(101)-oriented α-cristobalite SiO$_2$ with a single-silanol surface concentration of 4.9 × 10¹⁴ cm⁻², intact adsorbed N2H4, adsorption density 0.61 nm⁻²; r2SCAN on r2SCAN+rVV10 geometries; vacuum level (VL) shift due to the adsorbate, referenced to the adsorbate-free surface -0.66 eV
a-Al$_2$O$_3$ (7.2 OH/nm²), intact adsorbed TaCl5, adsorption density 0.90 nm⁻²; r2SCAN on r2SCAN+rVV10 geometries (remark: one small patch, and a learned potential made the glass; the surface is metastable, as it has a lower form; a bond of the surface opens); vacuum level (VL) shift due to the adsorbate, referenced to the adsorbate-free surface 1.52 eV